First-principles data

| compound | case | theory | result |
|---|---|---|---|
| intermediate in the aqueous cleavage of the Si-O bond of Si(CH2OH)(OH)2-OSiH3 (a cluster model of a low-k film or a silane's monolayer) by OH⁻ | 3 further explicit waters, etchant at 1 mol/L, associative path; at this point: adduct | ωB97M-V/SMD//B3LYP-D4 | Wiberg bond order between the central Si and the leaving O 0.53; net atomic charge of the silicon centre from intrinsic atomic orbitals 1.75 e; charge of the departing O atom in the intrinsic atomic orbital basis -1.04 e |
| first transition state in the aqueous cleavage of the Si-O bond of Si(CH2Cl)(CH3)2-OSiH3 (a cluster model of a silylated oxide or low-k film) by water | 3 further explicit waters, in pure water, associative path; at this point: Si-O forms | ωB97M-V/SMD//B3LYP-D4 | Wiberg bond order between the central Si and the leaving O 0.55; net atomic charge of the silicon centre from intrinsic atomic orbitals 1.54 e; charge of the departing O atom in the intrinsic atomic orbital basis -1.00 e; Si-O Wiberg bond order (forming bond) 0.40 |
| second intermediate in the aqueous cleavage of the Si-O bond of Si(OH)2F-OH by HF with H3PO4 | 3 further explicit waters, etchant at 1 mol/L, its parts already together, associative path; at this point: adduct | ωB97M-V/SMD//B3LYP-D4 | Wiberg bond order between the central Si and the leaving O 0.67; net atomic charge of the silicon centre from intrinsic atomic orbitals 1.98 e; charge of the departing O atom in the intrinsic atomic orbital basis -0.86 e |
| second transition state in the aqueous cleavage of the Si-O bond of SiF3-OSi(OH)3 (a cluster model of SiO2) by water (helped by acetic acid) | 3 further explicit waters, etchant at 1 mol/L, associative path; at this point: Si-O forms | ωB97M-V/SMD//B3LYP-D4 | Wiberg bond order between the central Si and the leaving O 0.65; net atomic charge of the silicon centre from intrinsic atomic orbitals 2.00 e; charge of the departing O atom in the intrinsic atomic orbital basis -1.02 e; Si-O Wiberg bond order (forming bond) 0.09 |
| fourth transition state in the aqueous cleavage of the Si-O bond of Si(OH)3-OB(OH)2 (a cluster model of borosilicate glass) by HF with H3PO4 | 3 further explicit waters, etchant at 1 mol/L, its parts already together, associative path; at this point: Si-O breaks | ωB97M-V/SMD//B3LYP-D4 | Wiberg bond order between the central Si and the leaving O 0.24; net atomic charge of the silicon centre from intrinsic atomic orbitals 1.97 e; charge of the departing O atom in the intrinsic atomic orbital basis -0.72 e |